Computed values

compound & space group & functional & net moment [μB/atom] \\
\hline
monoclinic Ag-Ga-Al compound Ag$_8$GaAl$_2$ & C2/m & r2SCAN & 0.00 \\